First-principles data

product adduct in the gas-phase ligand-exchange reaction of WHBr₄ with AlH₃ to give WH₂Br₃ and AlH₂Br, 2S+1 = 2 by PBE0-D3(BJ)//ωB97X-D3(BJ) (ωB97X-V for some structures) (remark: not checked against measurements; strong spin-orbit coupling is left out) => H_rel (298 K, separated reactants as zero) -225.0 kJ/mol
the reactant complex of the gas-phase protolysis MoF5 + CH3OH → Mo(CH3O)F4 + HF, doublet by ωB97M-V//ωB97X-D3(BJ) (remark: not checked against measurements) => H_rel (298 K, separated reactants as zero) -102.0 kJ/mol
reactant complex of the gas-phase abstraction Rh(EtCp)(chd) + Br → Rh(cyclo[C(CHCH3)CHCHCHCH])(chd) + HBr, doublet; chd: 1,3-cyclohexadiene by PBE0-D3(BJ)//ωB97X-D3(BJ) (remark: not checked against measurements) => H_rel (298 K, separated reactants as zero) -107.2 kJ/mol
post-reaction complex for the gas-phase silyl transfer InF₃ + SiH₂Cl₂ → In(SiHCl₂)F₂ + HF, multiplicity = 1 by ωB97M-V//ωB97X-D3(BJ) (remark: not checked against measurements) => H_rel (298 K, separated reactants as zero) -62.4 kJ/mol